Calculated properties

Holes in InTeSe3 (P2_1/m) was studied in HSE06 + spin-orbit coupling, where its Seebeck coefficient at 900 K (doping 1e+18 per cm³) equals 13 μV/K, its Seebeck coefficient at 900 K (doping 1e+19 per cm³) equals 13 μV/K, its Seebeck coefficient at 900 K (doping 1e+20 per cm³) equals 17 μV/K and its Seebeck coefficient at 900 K (doping 1e+21 per cm³) equals 39 μV/K.

Within r2SCAN + spin-orbit coupling, electrons in LiP5 (lithium phosphide) (Pna2_1) is found to have a Seebeck coefficient at 900 K (doping 1e+18 per cm³) of -681 μV/K, a Seebeck coefficient at 900 K (doping 1e+19 per cm³) of -483 μV/K, a Seebeck coefficient at 900 K (doping 1e+20 per cm³) of -291 μV/K and a Seebeck coefficient at 900 K (doping 1e+21 per cm³) of -132 μV/K.